First-principles data

r2SCAN+rVV10 gives a 5-layer stack of WSe2 in AbA BcB AbA BcB CaC stacking (sites lettered from the bottom, anions in capitals) a lattice constant (fixed at the lone layer's) of 3.303 Å, an electrostatic potential step (vacuum above minus below) of -96.4 mV and an out-of-plane 2D polarization (positive upward) of -0.854 pC/m.